When a near-interface O vacancy with 2 N substituting for 2 adjacent O in model 2 of a-SiO2 on a-InGaZnO4 (d_int = 6.6 Å (in a-InGaZnO4, from interface #1)) is calculated with TASK (remark: one site in one model; the glass itself may hold the carrier; the defect moves or rebonds away from this site; an unsure charge correction; the same calculation in HSE06 missed its lab check), the Et − Ev (+2/0), a-InGaZnO4 is 1.73 eV.

When magnesium on the gallium site near the interface of a-Al2O3 on a-InGaZnO4 (d_int = 2.3 Å (in a-InGaZnO4, from interface #1)) is calculated with HISS (remark: one site in one model; includes a wider rearrangement of the stack; the same calculation in HSE06 missed its lab check), the Et − Ev (+1/-1), a-InGaZnO4 is 2.19 eV.

We ran HISS on O-vacancy defect near the interface of an amorphous HfO2 film on amorphous InGaZnO4 (d_int = 0.0 Å (in a-HfO2, from interface #1)) (remark: one site in one model; a metastable level in HSE06; includes a wider rearrangement of the stack; the same calculation in HSE06 missed its lab check) and found that its Et − Ev (+1/0), a-InGaZnO4 is 3.29 eV.